DFT results

* Nb3Ir2Pd [P4/mmm]: r²SCAN ωp 6.20 eV, rms band velocity at the Fermi level 5.39 ×10⁵ m/s, bulk resistivity × electron mean free path 7.42 ×10⁻¹⁶ Ω m², ωp,min 4.76 eV, ωp,max 6.81 eV, product of resistivity and electron mean free path along the most favourable axis 6.21 ×10⁻¹⁶ Ω m²
* LiTcO4·3H2O [P6_3mc]: r2SCAN+rVV10 effective mass of holes in the a–b plane 26 m_e, effective mass of holes in the c direction 2.7 m_e
* Rb2Li2PuO4 [C2/m]: r²SCAN net magnetic moment μ 0.00 Bohr magnetons per atom
* Ba3Ag2Au [Cmmm]: r²SCAN number of electrons in occupied 5p states per Ba atom 6.0, band center ε_5p − EF of occupied Ba states -14.39 eV, number of electrons in occupied 4d states per Ag atom 9.9, band center ε_4d − EF of occupied Ag states -4.93 eV, number of electrons in occupied 5d states per Au atom 9.8, band center ε_5d − EF of occupied Au states -4.51 eV
* CaCuAgIn [F-43m]: r²SCAN V/N 20.0 Å^3/atom
* ZnIn6Bi [C2/m]: r²SCAN zinc 3d density of states at the Fermi energy per eV per zinc atom 0.007, indium 5s density of states at the Fermi energy per eV per indium atom 0.11, indium 5p density of states at the Fermi energy per eV per indium atom 0.31, bismuth 6s density of states at the Fermi energy per eV per bismuth atom 0.041, bismuth 6p density of states at the Fermi energy per eV per bismuth atom 0.63
* Tl2SnS3 [C2/m]: r2SCAN+rVV10 Bader partial charge averaged over Tl sites 0.62 e, Bader partial charge averaged over Sn sites 1.55 e, Bader partial charge averaged over S sites -0.93 e
* CaPaMo2O8 [I-4]: HSE06 theoretical minimum direct band gap 1.54 eV